Simulation summary

According to PBEsol, Cd₃Se₂Te (space group Imm2, orthorhombic) (remark: without LO-TO splitting) has an ω_max(Γ) of 186 cm^-1. According to PET-MAD-S 1.6 (machine-learned potential), AlNb₄ (space group I4/m, tetragonal) (remark: without LO-TO splitting) has an ω_max(Γ) of 271 cm^-1. At the PET-OMat-S+D3(BJ) (machine-learned potential) level, SiSSe (space group C2/m) (remark: without LO-TO splitting) shows an ω_max(Γ) of 564 cm^-1. According to PET-OMAD-S+D3(BJ) (machine-learned potential), BeHg2Zn2Se5 (space group I-4m2) (-1.2% uniaxial strain along [100]) (remark: without LO-TO splitting) has an ω_max(Γ) of 491 cm^-1. According to r2SCAN, In₃GaP₃As (space group Cm, monoclinic) (remark: without LO-TO splitting) has an ω_max(Γ) of 350 cm^-1. At the PBEsol level, ScSO (space group Cmce, orthorhombic) (remark: without LO-TO splitting) shows an ω_max(Γ) of 603 cm^-1. According to PET-OMat-S (machine-learned potential), In₂B₃N₅ (space group I4̄m2, tetragonal) (at 2 GPa) (remark: without LO-TO splitting) has an ω_max(Γ) of 1027 cm^-1. According to PBEsol, orthorhombic LaInO3 (space group Pnma) (-2.25% uniaxial strain along [100]) (remark: without LO-TO splitting) has an ω_max(Γ) of 604 cm^-1. At the PBEsol level, Ta₃Ir₅ (space group Amm2, orthorhombic) (remark: without LO-TO splitting) shows an ω_max(Γ) of 215 cm^-1. At the PET-OMat-S (machine-learned potential) level, Pt2AuIn (space group P4/mmm) (remark: without LO-TO splitting) shows an ω_max(Γ) of 162 cm^-1. At the r2SCAN level, NaIrF6 (space group R-3) (remark: without LO-TO splitting) shows an ω_max(Γ) of 669 cm^-1. According to r2SCAN, BaHfP₂O₈ (space group P3̄m1, trigonal) (-1.5% isotropic strain within the (0001) plane) (remark: without LO-TO splitting) has an ω_max(Γ) of 1227 cm^-1. According to PBEsol, Ba₂SrSb₂ (space group P3̄m1, trigonal) (remark: without LO-TO splitting) has an ω_max(Γ) of 118 cm^-1. At the SevenNet-l3i5 (machine-learned potential) level, Nb4InC2Se (space group P-6m2) (remark: without LO-TO splitting) shows an ω_max(Γ) of 537 cm^-1. According to r2SCAN, CuAl2-type iron digermanide (uniaxial [001] strain of -0.8%) (remark: without LO-TO splitting) has an ω_max(Γ) of 321 cm^-1. According to PBEsol, WC-type molybdenum monocarbide (+1% isotropic strain within the (0001) plane) (remark: without LO-TO splitting) has an ω_max(Γ) of 600 cm^-1. According to MACE-MPA-0 (machine-learned potential), CsKNaSb (space group P3̄m1, trigonal) (remark: without LO-TO splitting) has an ω_max(Γ) of 139 cm^-1. According to HSE06, RbIBr2 (space group P63/mmc) (remark: without LO-TO splitting) has an ω_max(Γ) of 207 cm^-1. At the HSE06 level, LiMgPtBi (space group F4̄3m, cubic) (remark: without LO-TO splitting) shows an ω_max(Γ) of 296 cm^-1. At the PBEsol level, Cs2NaIrO6 (space group Fm-3m) (remark: without LO-TO splitting) shows an ω_max(Γ) of 758 cm^-1. At the r2SCAN+D3(BJ) level, LaTlO₃ (space group P6₃/mmc, hexagonal) (using the LaInO₃ cell parameters) (remark: without LO-TO splitting) shows an ω_max(Γ) of 618 cm^-1. According to N12, Sc₃N₂ (space group R3̄m, rhombohedral) (remark: without LO-TO splitting) has an ω_max(Γ) of 520 cm^-1. At the PET-OMAD-S+D3(BJ) (machine-learned potential) level, tetraarsenic pentasulfide (space group P2₁, monoclinic) (using the P₄S₅ cell parameters) (remark: without LO-TO splitting) shows an ω_max(Γ) of 389 cm^-1. According to PBEsol, Ti₄TaCo₃ (space group P4/mmm, tetragonal) (remark: without LO-TO splitting) has an ω_max(Γ) of 323 cm^-1.